Formula & Case & Method & Remark & Result \\
\hline
amorphous Ga₂O₃ & O atom (bonded to 3 Ga; 3.91 Å from the defect) at interstitial H (charge -1; as a hydroxyl; nearest metals Ga at 2.4 Å, Ga at 2.6 Å, Ga at 3.0 Å, Ga at 3.4 Å and Ga at 3.4 Å) & LAK on r2SCAN geometries & such values missed their lab check; a learned potential made the glass; metals trap two of the electrons; includes a lasting rearrangement of the glass & nuclear quadrupole coupling constant C_Q of ¹⁷O 4.97 MHz \\
amorphous indium gallium zinc oxide with an atomic ratio of In:Ga:Zn = 1:2:1 & O atom (bonded to 2 In and 2 Ga; 2.98 Å from the defect) at an O vacancy holding one H (charge -1; as H on metal; the missing O was bonded to 1 In, 1 Ga and 1 Zn; nearest metals Zn at 1.7 Å, Ga at 1.9 Å, In at 2.6 Å, Ga at 3.0 Å and Ga at 3.4 Å) & HSE06 on r2SCAN geometries & such values missed their lab check; a learned potential made the glass; it may ionize in a larger cell; metals trap two of the electrons, and in HSE06 such forms are almost never as stable as charge +1; the sign means little, as η is near 1 & nuclear quadrupole coupling constant C_Q of ¹⁷O -2.20 MHz \\
Ga-Zn-O in the amorphous phase (Ga:Zn at. ratio 1:2) & O atom (bonded to 2 Ga and 1 Zn at 1.84 to 1.93 Å), defect-free, melt-quenched sample 6 & HSE06 on r2SCAN geometries & such values missed their lab check; a learned potential made the glass & nuclear quadrupole coupling constant C_Q of ¹⁷O 5.97 MHz \\
amorphous indium gallium zinc oxide with an atomic ratio of In:Ga:Zn = 1:4:1 & O atom (bonded to 1 In, 1 Ga and 1 Zn; 2.98 Å from the defect) at interstitial H (charge -1; as H on metal; nearest metals Ga at 1.5 Å, Ga at 2.6 Å, Ga at 2.6 Å, In at 2.9 Å and Zn at 3.2 Å) & DFT-r2SCAN & such values missed their lab check; a learned potential made the glass; usually not the lowest form at this charge; includes a lasting rearrangement of the glass & nuclear quadrupole coupling constant C_Q of ¹⁷O 5.75 MHz; EFG asymmetry parameter η 0.33 \\
In-Ga-O in the amorphous phase (In:Ga at. ratio 2:1) & O atom (bonded to 3 In and 1 Ga; 3.51 Å from the defect) at an O vacancy with one H 4.4 Å away (charge +1; as H on metal; the missing O was bonded to 1 In and 2 Ga; the metals nearest to the vacant site are Ga at 2.1 Å, Ga at 2.5 Å, In at 2.7 Å, In at 3.1 Å and Ga at 3.2 Å) & DFT-r2SCAN & such values missed their lab check; a learned potential made the glass & nuclear quadrupole coupling constant C_Q of ¹⁷O 3.27 MHz; EFG asymmetry parameter η 0.60 \\
Ga-Zn-O in the amorphous phase (Ga:Zn at. ratio 2:1) & O atom (bonded to 3 Ga; 3.33 Å from the defect) at interstitial H (charge -1; as a hydroxyl; nearest metals Ga at 2.4 Å, Zn at 2.7 Å, Ga at 2.8 Å, Ga at 3.0 Å and Ga at 3.0 Å) & HSE06 on r2SCAN geometries & such values missed their lab check; a learned potential made the glass; metals trap two of the electrons & nuclear quadrupole coupling constant C_Q of ¹⁷O 5.06 MHz \\
amorphous In-Ga oxide (In:Ga = 1:1) & O atom (bonded to 1 In and 2 Ga; 1.87 Å from the defect) at an O vacancy (charge +2; the missing O was bonded to 3 Ga; nearest metals Ga at 2.0 Å, Ga at 2.2 Å, Ga at 2.3 Å, Ga at 3.2 Å and In at 3.5 Å) & LAK on r2SCAN geometries & such values missed their lab check; a learned potential made the glass & nuclear quadrupole coupling constant C_Q of ¹⁷O 5.53 MHz \\
amorphous In-Ga-Zn oxide (In:Ga:Zn = 3:2:1) & O atom (bonded to 1 In and 2 Ga; 2.74 Å from the defect) at interstitial H (charge -1; as a hydroxyl; nearest metals In at 2.6 Å, In at 2.6 Å, Ga at 2.7 Å, In at 2.7 Å and Ga at 3.0 Å) & HSE06 on r2SCAN geometries & such values missed their lab check; a learned potential made the glass; it may ionize in a larger cell; metals trap two of the electrons, and in HSE06 such forms are almost never as stable as charge +1 & nuclear quadrupole coupling constant C_Q of ¹⁷O 6.60 MHz \\
In-Zn-O in the amorphous phase (In:Zn at. ratio 1:2) & O atom (bonded to 1 In and 3 Zn; 3.52 Å from the defect) at an O vacancy (charge +2; the missing O was bonded to 5 Zn; nearest metals Zn at 2.0 Å, Zn at 2.1 Å, Zn at 2.1 Å, Zn at 2.5 Å and Zn at 2.5 Å) & DFT-r2SCAN & such values missed their lab check; a learned potential made the glass; includes a lasting rearrangement of the glass & nuclear quadrupole coupling constant C_Q of ¹⁷O 2.39 MHz; EFG asymmetry parameter η 0.62 \\
amorphous In-Zn oxide (In:Zn = 1:5) & O atom (bonded to 3 In and 1 Zn; to 2 In and 2 Zn without the defect; 3.80 Å from the defect) at interstitial H (charge -1; as a hydroxyl; nearest metals Zn at 2.3 Å, Zn at 2.3 Å, Zn at 2.6 Å, In at 2.6 Å and In at 2.6 Å) & HSE06 on r2SCAN geometries & such values missed their lab check; a learned potential made the glass; metals trap two of the electrons, and in HSE06 such forms are almost never as stable as charge +1 & nuclear quadrupole coupling constant C_Q of ¹⁷O 1.84 MHz \\
amorphous indium gallium zinc oxide with an atomic ratio of In:Ga:Zn = 2:3:1 & O atom (bonded to 1 In and 2 Ga; 2.97 Å from the defect) at an O vacancy with one H 2.5 Å away (charge -1; as H on metal; the missing O was bonded to 2 Ga and 1 Zn; the metals nearest to the vacant site are Ga at 1.4 Å, Zn at 1.6 Å, Ga at 2.9 Å, Ga at 3.4 Å and Zn at 3.4 Å) & HSE06 on r2SCAN geometries & such values missed their lab check; a learned potential made the glass; metals trap two of the electrons, and in HSE06 such forms are almost never as stable as charge +1 & nuclear quadrupole coupling constant C_Q of ¹⁷O 5.58 MHz \\
amorphous indium gallium zinc oxide with an atomic ratio of In:Ga:Zn = 4:1:1 & O atom (bonded to 4 In; 3.52 Å from the defect) at an O vacancy with one H 4.0 Å away (charge -1; as H on metal; the missing O was bonded to 4 In; the metals nearest to the vacant site are In at 1.7 Å, In at 1.9 Å, In at 2.0 Å, Zn at 3.7 Å and Ga at 3.8 Å) & DFT-r2SCAN & such values missed their lab check; a learned potential made the glass; metals trap two of the electrons, and in HSE06 such forms are almost never as stable as charge +1 & nuclear quadrupole coupling constant C_Q of ¹⁷O 2.56 MHz; EFG asymmetry parameter η 0.67 \\
amorphous In-Ga-Zn oxide (In:Ga:Zn = 3:1:1) & O atom (bonded to 3 In; 3.08 Å from the defect) at an O vacancy (charge 0; the missing O was bonded to 1 In and 2 Ga; nearest metals In at 1.4 Å, Ga at 1.8 Å, Ga at 2.3 Å, In at 3.5 Å and In at 3.5 Å) & HSE06 on r2SCAN geometries & such values missed their lab check; a learned potential made the glass; it may ionize in a larger cell & nuclear quadrupole coupling constant C_Q of ¹⁷O 4.08 MHz \\
a-InGaZnO₄ at a low density of 5.24 g/cm³ & O atom (bonded to 2 Ga and 1 Zn; 3.08 Å from the defect) at an O vacancy with one H 2.5 Å away (charge -1; as H on metal; the missing O was bonded to 2 In and 2 Zn; the metals nearest to the vacant site are In at 1.7 Å, Zn at 1.8 Å, In at 2.1 Å, Zn at 2.3 Å and Ga at 3.4 Å) & LAK on r2SCAN geometries & such values missed their lab check; a learned potential made the glass; it may ionize in a larger cell; metals trap two of the electrons, and in HSE06 such forms are almost never as stable as charge +1 & nuclear quadrupole coupling constant C_Q of ¹⁷O 4.91 MHz \\
In-Ga-O in the amorphous phase (In:Ga at. ratio 1:2) & O atom (bonded to 3 Ga; 2.09 Å from the defect) at interstitial H (charge -1; as a hydroxyl; nearest metals Ga at 2.4 Å, In at 2.8 Å, Ga at 2.9 Å, Ga at 3.1 Å and Ga at 3.4 Å) & DFT-r2SCAN & such values missed their lab check; a learned potential made the glass; metals trap two of the electrons, and in HSE06 such forms are almost never as stable as charge +1 & nuclear quadrupole coupling constant C_Q of ¹⁷O 4.29 MHz; EFG asymmetry parameter η 0.28 \\
amorphous In-Zn oxide (In:Zn = 2:1) & O atom (bonded to 4 In; 3.95 Å from the defect) at interstitial H (charge +1; as a hydroxyl; nearest metals Zn at 2.4 Å, In at 2.8 Å, In at 2.8 Å, In at 2.9 Å and In at 3.2 Å) & HSE06 on r2SCAN geometries & such values missed their lab check; a learned potential made the glass & nuclear quadrupole coupling constant C_Q of ¹⁷O -3.05 MHz \\
In-Ga-O in the amorphous phase (In:Ga at. ratio 3:1) & O atom (bonded to 4 In; 3.80 Å from the defect) at interstitial H (charge +1; as a hydroxyl; nearest metals In at 2.4 Å, In at 2.6 Å, In at 2.6 Å, In at 2.8 Å and In at 2.9 Å) & LAK on r2SCAN geometries & such values missed their lab check; a learned potential made the glass & nuclear quadrupole coupling constant C_Q of ¹⁷O 1.62 MHz \\
amorphous indium gallium zinc oxide with an atomic ratio of In:Ga:Zn = 5:1:3 & O atom (bonded to 2 In and 2 Zn at 1.91 to 2.23 Å) (the higher in coupling of 2 such), defect-free, melt-quenched sample 5 & HSE06 on r2SCAN geometries & such values missed their lab check; a learned potential made the glass & nuclear quadrupole coupling constant C_Q of ¹⁷O 1.09 MHz \\
amorphous indium gallium zinc oxide with an atomic ratio of In:Ga:Zn = 1:1:2 & O atom (bonded to 1 Ga and 2 Zn; 3.93 Å from the defect) at interstitial H (charge +1; as a hydroxyl; nearest metals Ga at 2.4 Å, Zn at 2.5 Å, Ga at 2.7 Å, Zn at 2.8 Å and In at 2.9 Å) & DFT-r2SCAN & such values missed their lab check; a learned potential made the glass & nuclear quadrupole coupling constant C_Q of ¹⁷O 5.38 MHz; EFG asymmetry parameter η 0.47 \\
amorphous In₂O₃ & O atom (bonded to 4 In; 3.43 Å from the defect) at an O vacancy holding one H (charge +1; as H on metal; the missing O was bonded to 4 In; nearest metals In at 2.1 Å, In at 2.1 Å, In at 2.4 Å, In at 2.5 Å and In at 3.5 Å) & LAK on r2SCAN geometries & such values missed their lab check; a learned potential made the glass & nuclear quadrupole coupling constant C_Q of ¹⁷O 1.15 MHz \\
amorphous In-Zn oxide (In:Zn = 5:1) & O atom (bonded to 3 In and 1 Zn; 2.40 Å from the defect) at interstitial H (charge +1; as a hydroxyl; nearest metals Zn at 2.3 Å, Zn at 2.3 Å, In at 2.5 Å, In at 2.6 Å and In at 2.7 Å) & LAK on r2SCAN geometries & such values missed their lab check; a learned potential made the glass & nuclear quadrupole coupling constant C_Q of ¹⁷O 0.91 MHz \\
Ga-Zn-O in the amorphous phase (Ga:Zn at. ratio 5:1) & O atom (bonded to 2 Ga and 1 Zn; 3.39 Å from the defect) at an O vacancy (charge 0; the missing O was bonded to 3 Ga; nearest metals Ga at 1.5 Å, Ga at 1.7 Å, Ga at 2.4 Å, Ga at 3.1 Å and Ga at 3.4 Å) & HSE06 on r2SCAN geometries & such values missed their lab check; a learned potential made the glass & nuclear quadrupole coupling constant C_Q of ¹⁷O 5.25 MHz \\
amorphous indium gallium zinc oxide with an atomic ratio of In:Ga:Zn = 1:1:4 & O atom (bonded to 1 Ga and 2 Zn; 3.03 Å from the defect) at an O vacancy (charge 0; the missing O was bonded to 1 In and 2 Zn; nearest metals Zn at 1.6 Å, Zn at 1.7 Å, In at 1.8 Å, Zn at 2.8 Å and In at 3.0 Å) & DFT-r2SCAN & such values missed their lab check; a learned potential made the glass & nuclear quadrupole coupling constant C_Q of ¹⁷O 4.36 MHz; EFG asymmetry parameter η 0.46 \\
Ga-Zn-O in the amorphous phase (Ga:Zn at. ratio 1:5) & O atom (bonded to 1 Ga and 2 Zn; 3.01 Å from the defect) at an O vacancy (charge 0; the missing O was bonded to 1 Ga and 2 Zn; nearest metals Zn at 1.6 Å, Zn at 1.6 Å, Ga at 1.6 Å, Zn at 3.2 Å and Zn at 3.4 Å) & HSE06 on r2SCAN geometries & such values missed their lab check; a learned potential made the glass; the sign means little, as η is near 1 & nuclear quadrupole coupling constant C_Q of ¹⁷O 4.64 MHz \\
amorphous indium gallium zinc oxide with an atomic ratio of In:Ga:Zn = 1:3:6 & O atom (bonded to 4 Zn at 1.87 to 2.03 Å), defect-free, melt-quenched sample 5 & HSE06 on r2SCAN geometries & such values missed their lab check; a learned potential made the glass & nuclear quadrupole coupling constant C_Q of ¹⁷O -2.41 MHz \\
amorphous In-Ga oxide (In:Ga = 1:5) & O atom (bonded to 3 Ga at 1.85 to 1.89 Å) (the lower in coupling of 2 such), defect-free, quenched sample 4 & HSE06 on r2SCAN geometries & such values missed their lab check; a learned potential made the glass & nuclear quadrupole coupling constant C_Q of ¹⁷O 5.59 MHz \\
amorphous Ga-Zn oxide (Ga:Zn = 1:1) & O atom (bonded to 1 Ga and 2 Zn at 1.80 to 1.95 Å) (the 2nd highest in coupling of 3 such), defect-free, quenched sample 6 & HSE06 on r2SCAN geometries & such values missed their lab check; a learned potential made the glass & nuclear quadrupole coupling constant C_Q of ¹⁷O 4.91 MHz \\
amorphous In-Ga-Zn oxide (In:Ga:Zn = 1:3:2) & O atom (bonded to 1 In, 2 Ga and 1 Zn at 1.98 to 2.14 Å), defect-free, quenched sample 6 & DFT-r2SCAN & such values missed their lab check; a learned potential made the glass & nuclear quadrupole coupling constant C_Q of ¹⁷O -1.16 MHz; EFG asymmetry parameter η 0.77 \\
In-Zn-O in the amorphous phase (In:Zn at. ratio 1:3) & O atom (bonded to 4 Zn; 3.65 Å from the defect) at an O vacancy holding one H (charge +1; as H on metal; the missing O was bonded to 1 In and 3 Zn; nearest metals In at 1.8 Å, Zn at 2.1 Å, Zn at 2.2 Å, Zn at 2.2 Å and In at 3.3 Å) & LAK on r2SCAN geometries & such values missed their lab check; a learned potential made the glass & nuclear quadrupole coupling constant C_Q of ¹⁷O 1.52 MHz \\
amorphous indium gallium zinc oxide with an atomic ratio of In:Ga:Zn = 5:1:6 & O atom (bonded to 3 In and 1 Zn at 2.00 to 2.23 Å), defect-free, melt-quenched sample 7 & HSE06 on r2SCAN geometries & such values missed their lab check; a learned potential made the glass & nuclear quadrupole coupling constant C_Q of ¹⁷O 2.29 MHz \\
amorphous indium gallium zinc oxide with an atomic ratio of In:Ga:Zn = 4:2:3 & O atom (bonded to 2 In and 1 Zn; 3.70 Å from the defect) at an O vacancy (charge +2; the missing O was bonded to 4 In; nearest metals In at 2.3 Å, In at 2.5 Å, In at 2.6 Å, Zn at 3.2 Å and In at 3.4 Å) & HSE06 on r2SCAN geometries & such values missed their lab check; a learned potential made the glass & nuclear quadrupole coupling constant C_Q of ¹⁷O 5.28 MHz \\